Task: estimate the GGA-PBEsol result for the band of the symmetric Si-C stretch of CH3 bonded to Si (one mode per cell) at the reacting site after the step O-H* + SiMe3(NMe2) → O-SiMe3* + HNMe2 on SiO2(101) (α-cristobalite) terminated by 2.4 OH and 2.4 trimethylsilyloxy groups per nm² (cell covering 1.6 square nanometres) (remark: not checked against measurements; one of several forms of this termination; the product may have lower forms; less sure, as it couples to atoms that were held; rough, from few k-points).
Answer: integrated IR absorption intensity per cell, summed over both in-plane polarisations 2.3 km/mol